In the lab, MgCu2 (Fd-3m) shows a Debye temperature of 332 K (C15).
Task: estimate the SCAN result for C15 MgCu$_{2}$.
Answer: longitudinal speed of sound 5.18 km/s, transverse speed of sound 2.69 km/s and Debye temperature 372 K

In the lab, LiH (Fm-3m) shows a longitudinal speed of sound of 10.15 km/s (polycrystal, 298 K, 7Li isotope, Voigt average of single-crystal constants, ultrasound), a transverse speed of sound of 7.18 km/s (polycrystal, 298 K, 6Li isotope, ultrasound) and a Debye temperature of 953 K (0 to 300 K, calorimetric, 7Li isotope, average over 0-300 K).
Q: What does SCAN give for NaCl-type lithium hydride?
A: The longitudinal speed of sound is 10.8 km/s, the transverse speed of sound is 7.36 km/s and the Debye temperature is 1189 K.

Q: What does rev-vdW-DF2 give for LaAuSb2 (space group P4/nmm)?
A: The longitudinal speed of sound is 3.42 km/s, the transverse speed of sound is 1.77 km/s and the Debye temperature is 198 K.

When Li (Im-3m) is measured, the longitudinal speed of sound is 6000 m/s, the transverse speed of sound is 2820 m/s (at 12 MHz) and the Debye temperature is 335 K (referred to 0 K).
Task: estimate the vdW-DF-cx result for body-centered cubic elemental lithium.
Answer: longitudinal speed of sound 5.87 km/s, transverse speed of sound 2.86 km/s and Debye temperature 308 K